DFT results

| Compound | Space group | Theory | Result |
|---|---|---|---|
| Li3YSe3 | R-3 | r2SCAN | m* of holes parallel to the (001) plane 1.8 mₑ; hole eff. mass (c direction) 0.33 mₑ |
| Ba<sub>2</sub>FeSbSe<sub>5</sub> | Pnma, no. 62 | r2SCAN+rVV10 | hole effective mass along b 1.9 mₑ; effective mass of holes in the a direction 7.1 mₑ; hole eff. mass (c direction) 12 mₑ |
| Na<sub>2</sub>In<sub>2</sub>Te<sub>3</sub>Se | C2, no. 5 | r2SCAN+rVV10 | hole band mass in a direction inclined at 6° to [100] 0.34 mₑ; hole effective mass along b 1.2 mₑ; hole effective mass at 6° from the c* axis 1.3 mₑ |
| MgVO3 | Pnma | r2SCAN+U | hole eff. mass (c direction) 2.9 mₑ; effective mass of holes in the a direction 3.9 mₑ; hole effective mass along b 8.5 mₑ |